OH/H-terminated Si(100)-(2×1) (one of each per dimer, all OH on the same side of the row) after replacement of 1.7 OH per nm² by Cl, recoil ejection of Cl from the surface, kick along the outward normal to the Cl atom, which has 1 Cl-Si bond to the surface and lies 0.10 Å below the highest atom, 1.18 nm² cell at 0 K by r2SCAN molecular dynamics (remark: this method missed its lab check on differences between elements' cohesive energies; from the kinematics of one elastic head-on hit from behind, so not a sputtering threshold) -> He ion energy at which the maximum energy transfer equals the threshold recoil energy 13.4 eV, Ne ion energy at which the maximum energy transfer equals the threshold recoil energy 5.28 eV, Ar ion energy at which the maximum energy transfer equals the threshold recoil energy 4.90 eV, Kr ion energy at which the maximum energy transfer equals the threshold recoil energy 5.85 eV, Xe ion energy at which the maximum energy transfer equals the threshold recoil energy 7.30 eV, lowest primary electron energy able to impart the threshold recoil 73.6 keV